DFT results

r2SCAN on HSE06 geometries predicts that Na on In's site in bixbyite In2O3 [Ia-3] (charge -1, spin 1/2, on the In site with 6 O at a mean 2.18 Å, about C1 symmetry, nucleus: Na with 6 O at 2.29 to 2.48 Å, part of the defect, 2.48 Å from the atom with the most spin) (remark: this charge is never the stable one; the isotropic part lacks core polarization) has a ²³Na isotropic hyperfine coupling constant of -4.59 MHz and a ²³Na dipolar hyperfine coupling T (A∥ = a_iso + 2T) of 1.24 MHz.
DFT-HSE06 gives sodium in an interstitial position in α-quartz O2Si [P3221] (charge 0, spin 1/2, about C1 symmetry, nucleus: Na with 6 O at 2.18 to 2.42 Å, part of the defect, 2.71 Å from the atom with the most spin) (remark: this charge is never the stable one; the isotropic part lacks core polarization) a ²³Na isotropic hyperfine coupling constant of 7.39 MHz and a ²³Na dipolar hyperfine coupling T (A∥ = a_iso + 2T) of 0.46 MHz.